Calculated properties

surface reaction CH3C(C)C(CH)CH2_ads → CH3C(C)C(C)CH2_ads + H_ads on single-crystal Ru(10-15); rev-vdW-DF2; C-H bond length in the transition state (breaking bond): 1.41 Å; TS imaginary mode frequency with a frozen slab (absolute value): 437 cm-1; net atomic Bader charges summed over the adsorbate in the transition state: -1.18 e